First-principles data

crystal; space group; system; theory; remark; energy above the r2SCAN most stable configuration, Ar neighboured by 11 Ni and 1 Si with one Si atom shifted from its own site to an Ni site and host Ni displaced, ZPE not included [eV]
Ni3Si; Pm-3m; interstitial Ar, another low site, Ar takes a site of Si and pushes that atom out, Ar next to 10 Ni and 2 Si, host Si displaced off the lattice sites, 0.53 Å from the nearest ideal Si site; PBEsol on rescaled r2SCAN geometries; "not checked against measurements; the lowest interstitial has a host atom off its site, which may take a high barrier to reach; the small cell strains the interstitial, raising its energy"; 0.02